crystal & symmetry & system & method & remark & result \\
\hline
Ru & R-3m & - & DFT (LDA) & - & density of states within about 0.2 eV of the Fermi level 0.867 states/eV per atom; mean Fermi velocity 5.424 10⁵ m/s \\
Pt5PdGe2Si & Amm2 & (010) surface, 17.1 Å film & DFT-PBEsol & - & density of states within about 0.2 eV of the Fermi level 0.279 states/eV per atom \\
AuPdV(110) slab & I4mm & 9.7 Å thick film & DFT-PBEsol & - & density of states within about 0.2 eV of the Fermi level 0.990 states/eV per atom \\
NiMoSi(010) slab & Pnma & 9.0 Å thick film & r²SCAN+SOC & - & density of states within about 0.2 eV of the Fermi level 0.577 states/eV per atom \\
Sc3Pd2Ni & P-3m1 & (10-10) surface, 11.8 Å film & DFT (r2SCAN) & - & density of states within about 0.2 eV of the Fermi level 0.680 states/eV per atom \\
Sb3Te2 & R-3m & (10-11) surface, 10.9 Å film & DFT-PBEsol & - & density of states within about 0.2 eV of the Fermi level 0.418 states/eV per atom \\
CaScSe2 & R-3m & (10-10) surface, 5.7 Å film & SOGGA & - & density of states within about 0.2 eV of the Fermi level 0.869 states/eV per atom \\
Pd(0001) slab & R-3m & 13.6 Å thick film & hybrid DFT (HSE06) & - & density of states within about 0.2 eV of the Fermi level 1.491 states/eV per atom \\
SnCoGe & F-43m & (110) surface, 14.5 Å film & DFT-PBEsol & doubtful: the k-mesh, or the interpolation on it, may be too coarse & density of states within about 0.2 eV of the Fermi level 0.608 states/eV per atom \\
RhNb(100) slab & Pmma & 6.8 Å thick film & DFT (r2SCAN) & - & density of states within about 0.2 eV of the Fermi level 1.116 states/eV per atom \\
RhBaB(100) slab & P4/nmm & 9.7 Å thick film & hybrid DFT (HSE06) & doubtful & density of states within about 0.2 eV of the Fermi level 0.468 states/eV per atom \\
Pd3Ag4 & Immm & (010) surface, 9.9 Å film & MS-PBEl & - & density of states within about 0.2 eV of the Fermi level 0.470 states/eV per atom \\